Zr<sub>2</sub>PdC in Cmcm, #63
functional: GGA-PBEsol
magnetic moment per atom: 0.00 Bohr magnetons per atom